Task: estimate the PBEsol result for neutral V_{Al} (site 1 of 5) in ordered Ga0.125Al0.875N (No. 38) (48-atom supercell) (remark: doubtful).
Answer: total spin magnetic moment of the cell 0.387 μB and highest spin moment of any atom 0.040 μB

Q: What does HSE06 give for Sb substituting for As in La4GeAs2 (I-42d) (1 in 8) (remark: doubtful: it includes the strain energy of another functional's geometry)?
A: The substitutional energy is 0.56 eV.

Task: estimate the r²SCANh result for Ge_{Si} in HfPtSi (No. 62) (sublattice concentration 1/8).
Answer: theoretical ε(lowest unoccupied) − ε(highest occupied) 0.000 eV

Q: What does PBEsol give for neutral Ga_{In} (next to 4 Sb) in In4GaAs2Sb3 (No. 119) (30-atom cell, chemical potentials of the pure elements)?
A: The defect formation energy is -0.13 eV.

Q: What does HSE06 give for the Ta2VMo3(101) surface (No. 123) (11.9-Å-thick slab)?
A: The work function is 3.71 eV.

Q: What does r²SCAN give for the HgSnBi2(11-20) surface (No. 166) (4.4-Å-thick slab)?
A: The average nearest-neighbour interatomic distance is 3.022 angstrom, the extent of the slab's atomic coordinates along the surface normal is 3.049 angstrom and the min. internuclear distance is 2.968 angstrom.

Task: estimate the r²SCAN result for the (001) surface of Sr2Bi3 (Pnna) (6.6 Å film).
Answer: E_surf 0.67 J m-2

Task: estimate the PBEsol result for Ag2Al2STe3 (No. 1).
Answer: harmonic average of the effective mass of holes over crystal directions 0.267 m₀